First-principles data

amorphous Si2N2O, F on N's site, mean over sites; HSE06 (remark: this method missed its lab check in oxides; a learned potential made the glass; only 2 of 6 sites gave a value); vertical charge transition level above the VBM, charge -1 to 0 2.41 eV; E_CBM − ε_vert(-1→0) 2.47 eV
Hf16.67Si16.67O66.67 glass (at.%), Ag interstitial defect, mean over sites; HSE06 (remark: this method missed its lab check; a learned potential made the glass; only 1 of 6 sites gave a value); vertical charge transition level above the VBM, charge +3 to +2 1.02 eV; E_CBM − ε_vert(+3→+2) 4.99 eV; vertical charge transition level above the VBM, charge +1 to 0 5.51 eV; E_CBM − ε_vert(+1→0) 0.42 eV
In40O60 glass (at.%), N incorporated on the O site, mean over sites; HSE06 (remark: this method missed its lab check; a learned potential made the glass; often inside a band); vertical charge transition level above the VBM, charge 0 to -1 2.65 eV; E_CBM − ε_vert(0→-1) -0.55 eV